Calculations on Sr2LaIn [Fm-3m] with PBE+D3(BJ)+SOC (remark: doubtful: it includes the strain energy of another functional's geometry) yield a formation energy referenced to the Fm-3m phases of Sr3In and La3In of 189.2 meV per atom.